cubic perovskite BaMoO3 [Pm-3m] by DFT-r2SCAN → theoretical energy gap 0.00 eV